Calculations on Mo incorporated on the Ga sublattice in beta-gallium(III) oxide (No. 12) (Ga site, CN = 6 (O), d_avg = 2.00 Å, M = 0 μB (q = +3), 1 μB (q = +2), metastable at q = +3) with HSE06 hybrid DFT (remark: such energies were too low in their lab check) yield a vertical emission energy for recombination of a conduction band electron with the defect in charge state +3 of 1.94 eV and a vertical absorption energy for exciting an electron from the defect at charge +2 to the conduction band of 4.13 eV. Calculations on a pair made of C on the Si site and Mg incorporated on the Si sublattice in 4H-silicon carbide (Si(h) and Si(k) sites, total magnetization 3 μ_B (q = +1) and 2 μ_B (q = 0)) with r2SCAN meta-GGA (remark: the spin is unsure; such energies were too low in their lab check) yield a vertical emission energy for recombination of a conduction band electron with the defect in charge state +1 of 2.34 eV and a vertical photoionization energy for hole emission from charge state +1 of 0.27 eV. With DD-r2SCAN, we obtain for Mo at an interstitial site in alpha-aluminum oxide (M_tot = 1 μ_B at q = +1, M_tot = 0 μ_B at q = 0) (remark: such values missed their lab check) a vertical emission energy for recombination of a conduction band electron with the defect in charge state +1 of 1.74 eV, a vertical absorption energy for exciting an electron from the defect at charge 0 to the conduction band of 4.06 eV, a vertical emission energy for radiative hole capture at charge state 0 of 6.09 eV and a vertical photoionization energy for hole emission from charge state +1 of 8.41 eV. With HISS, we obtain for a pair made of Y incorporated on the Zr sublattice and H at an interstitial site in ordered Hf0.5Zr0.5O2 (No. 7) (N↑ − N↓ equivalent to 1 μB at q = +1 and 0 μB at q = 0, higher-lying local minimum at q = 0) (remark: the same atoms are lower as another defect; such values missed their lab check) a vertical emission energy for recombination of a conduction band electron with the defect in charge state +1 of 4.05 eV.